Computed values

a-InGaZnO (In:Ga:Zn = 1:1:2), Zn atom (bonded to 4 O; 3.44 Å from the defect) at an O vacancy holding two H (charge 0; as two H on metals; the missing O was bonded to 3 In and 1 Zn; nearest metals In at 2.1 Å, Zn at 2.3 Å, In at 2.5 Å, In at 2.6 Å and Zn at 3.4 Å) | HSE06 on r2SCAN geometries (remark: such values missed their lab check; a learned potential made the glass; includes a lasting rearrangement of the glass) | ⁶⁷Zn quadrupole coupling constant (C_Q) -17.1 MHz
amorphous-phase InGaZnO4, Zn atom (bonded to 4 O; to 3 O without the defect; 3.78 Å from the defect) at an O vacancy (charge +2; the missing O was bonded to 2 In and 2 Zn; nearest metals Zn at 2.2 Å, In at 2.3 Å, In at 2.4 Å, Zn at 2.5 Å and Zn at 3.4 Å) | HSE06 on r2SCAN geometries (remark: such values missed their lab check; a learned potential made the glass) | ⁶⁷Zn quadrupole coupling constant (C_Q) 23.6 MHz
extra Zn atom in organosilicate glass (SiCOH) with one methyl group to each Si, q = 0, mean over supercells | PBEsol on r2SCAN geometries (remark: not checked against measurements; the glass is a bond-switching model; a lower path may be missing) | overall barrier to travel 10 Å from the most stable position 1.17 eV
gas-phase dissociative ionization e⁻ + 4-ClC6H4NH2 → C6H5ClN (SMILES [NH]c1ccc(Cl)cc1) + H⁺ + 2 e⁻, parent molecule: 4-chloroaniline | PBE0-D3(BJ)//ωB97X-D3(BJ) | thermodynamic threshold energy at 0 K 17.39 eV
gaseous SeOF2, name: difluorooxoselenium | r2SCAN-D4//ωB97X-D3(BJ) (remark: not checked against measurements) | IE_v 12.10 eV | adiabatic ionization energy 11.76 eV | vertical electron affinity EA_v 0.06 eV | VDE of the anion 3.54 eV
monoclinic hafnium oxide (space group P2_1/c), Al_Hf-Si_Hf complex, charge -1, C1 symmetry, local vibrational mode: the 3rd highest of 3 | RPBE at r2SCAN's lattice (remark: its lab check passed, but had no case like this; may lie within the host's longitudinal optical band) | harmonic vibrational wavenumber 831 cm⁻¹
zinc-blende InP (space group F-43m), Ge on In's site, charge +1, no free-carrier scattering, 1e20 defects/cm³ | HSE06 (partly with r2SCAN force constants) + T-matrix and Boltzmann transport (remark: the same calculation in r2SCAN missed its lab check on dopants that give free carriers; the defect's scattering is probably a little low) | drop in κ_lat at T = 300 K 43 % | 300 K thermal resistivity rise due to defects 10 m K/kW
hydrogenated amorphous SiC with 42 atomic percent hydrogen (simulated as Si40C44H60), reaction Si-H + NH3 → Si-NH2 + H2 of one molecule with one Si-H bond, at one 1.49 Å bond picked as typical, with the attacked Si bonded to 2 H and 2 C, and the leaving H to 1 Si, at the transition state | r2SCAN+rVV10 (remark: the glass is a bond-switching model) | partial-Hessian imaginary frequency (remaining host atoms fixed) 1214 cm⁻¹ | d(Si–H) between the attacked and leaving atoms 2.03 Å | Si(attacked)–N(molecule) distance 1.85 Å | distance between the attacking molecule's nitrogen and the transferring hydrogen 1.19 Å | leaving-H to transferred-H distance 1.16 Å